{"formula": "Sn3Si4C3", "sg": "R3m", "case": "+1% (0001) biaxial strain", "xc": "r2SCAN+SOC", "mean atomic volume [Å3/atom]": 18.2}